With rev-vdW-DF2, we obtain for the reaction Ti(CH3CH(CH3)O)* → Ti(CH3C(CH3)O)* + H* on N/Ti-terminated TiN(100) (remark: this method missed its lab check; the barrier may be too low, as DFT didn't follow the whole path; the top lies below the separated reactants or products) a reaction barrier measured from the adsorbed reactant of 0.67 eV.